Task: estimate the DFT (r2SCAN) result for In2Pd8S [#123].
Answer: colour CIELAB (L*) 83, colour CIELAB (a*) 0.00, colour CIELAB (b*) 5 and colour CIELAB (C*) 5

Task: estimate the DFT (r2SCAN) result for Mg2BaSi2 [#129].
Answer: colour CIELAB (L*) 73, colour CIELAB (a*) 1, colour CIELAB (b*) -4 and colour CIELAB (C*) 4

Q: What does DFT (r2SCAN) give for Sr2Zn3Ga4Ge [P-4m2]?
A: The colour CIELAB (L*) is 80, the colour CIELAB (a*) is 2, the colour CIELAB (b*) is 0.00 and the colour CIELAB (C*) is 2.

Q: What does DFT (r2SCAN) give for La2Pd3Zn4Al [P-4m2]?
A: The colour CIELAB (L*) is 81, the colour CIELAB (a*) is 1, the colour CIELAB (b*) is 6 and the colour CIELAB (C*) is 6.

Q: What does DFT (r2SCAN) give for Zn4Cu3Pd2 [#12]?
A: The colour CIELAB (L*) is 88, the colour CIELAB (a*) is 2, the colour CIELAB (b*) is 22 and the colour CIELAB (C*) is 22.

Q: What does DFT (r2SCAN) give for ReB2-type RuB2 [#194]?
A: The colour CIELAB (L*) is 75, the colour CIELAB (a*) is -2, the colour CIELAB (b*) is 5 and the colour CIELAB (C*) is 5.

Q: What does DFT (r2SCAN) give for Na3Pd3Cd2 [P-62m]?
A: The colour CIELAB (L*) is 80, the colour CIELAB (a*) is 1, the colour CIELAB (b*) is -1 and the colour CIELAB (C*) is 1.

Task: estimate the DFT (r2SCAN) result for IrPd [Pmmn].
Answer: colour CIELAB (L*) 91, colour CIELAB (a*) 0.00, colour CIELAB (b*) 2 and colour CIELAB (C*) 2

Task: estimate the DFT (r2SCAN) result for Ca4Ni [Pm-3m].
Answer: colour CIELAB (L*) 85, colour CIELAB (a*) -4, colour CIELAB (b*) 2 and colour CIELAB (C*) 5

Q: What does DFT (r2SCAN) give for Al2Li3 [#166]?
A: The colour CIELAB (L*) is 79, the colour CIELAB (a*) is -4, the colour CIELAB (b*) is -4 and the colour CIELAB (C*) is 5.

Task: estimate the DFT (r2SCAN) result for Cu4Ca3Si4 [#71].
Answer: colour CIELAB (L*) 68, colour CIELAB (a*) 1, colour CIELAB (b*) -5 and colour CIELAB (C*) 5

Task: estimate the DFT (r2SCAN) result for Rh9La2B6 [#191].
Answer: colour CIELAB (L*) 73, colour CIELAB (a*) 1, colour CIELAB (b*) 7 and colour CIELAB (C*) 7